{"formula": "ZnLa6Ge2S14 (11-20)", "sg": "P3", "case": "terminated by La over La and S, from the bulk band edges", "xc": "HSE06", "ionization potential (IP) [eV]": 4.8}